DFT results

| compound | space group | case | functional | strain normal to the (0001) plane [%] |
|---|---|---|---|---|
| Ga₂BAl₃N₆ | P31m, trigonal | biaxial ε∥ = -2%, (0001) plane | GGA-PBEsol | 0.990 |